Calculated properties

When Pt5Al3 [Pbam, No. 55] is calculated with r2SCAN, the shear modulus is 70.9 GPa, the tensile modulus is 192 GPa, the negative ratio of transverse to axial strain is 0.36, the D_calc is 15.1 g/cm3, the inverse volume compressibility is 221 GPa and the universal anisotropy index (5G_V/GR + KV/KR − 6) is 0.44. Experiment gives it a density of 15.342 g/cm³ (X-ray).
When Sr2Pt6BAs [I4mm, No. 107] is calculated with r2SCAN, the shear modulus is 48.8 GPa, the tensile modulus is 130 GPa, the negative ratio of transverse to axial strain is 0.34, the D_calc is 13.1 g/cm3, the inverse volume compressibility is 132 GPa and the universal anisotropy index (5G_V/GR + KV/KR − 6) is 0.06.
We ran r2SCAN on Y2Ni4CuGa3 [P-4m2] and found that its real relative permittivity (n² − k²) at 633 nm is -5.7 and its imaginary part of the dielectric function at 633 nm is 16.
We ran r2SCAN on ScNi4Si2 [P42/mnm, No. 136] and found that its ε″ (interband, 0.5 eV) is 88, its ε″ (interband, 0.75 eV) is 53, its ε″ (interband, 1 eV) is 35, its ε″ (interband, 1.25 eV) is 30, its ε″ (interband, 1.5 eV) is 29 and its ε″ (interband, 2 eV) is 17.
When Tl3TiOF5 [P1, No. 1] is calculated with r2SCAN, the magnitude of e²qQ/h at the O site is 1.37 MHz and the highest nuclear quadrupole resonance frequency of oxygen is 0.394 MHz.
When BaAgBi3 [Pmn21, No. 31] is calculated with r²SCAN+rVV10, the ε″ (interband, 0.5 eV) is 55, the ε″ (interband, 0.75 eV) is 40, the ε″ (interband, 1 eV) is 35, the ε″ (interband, 1.25 eV) is 31, the ε″ (interband, 1.5 eV) is 24 and the ε″ (interband, 2 eV) is 18.
We ran r2SCAN on CaSO4 [I41/amd, No. 141] and found that its formation energy from the elements is -2.38 eV/atom. As measured, CaSO4 (orthorhombic, Cmcm) has a formation enthalpy of -1434.1 kJ/mol (298 K).
We ran r2SCAN on Cs2PbF6 [P-3m1, No. 164] and found that its bandgap pressure coefficient αP is 5.3 meV/GPa, its computed volume deformation potential of the band gap aV is -0.13 eV and its inverse volume compressibility is 24.1 GPa.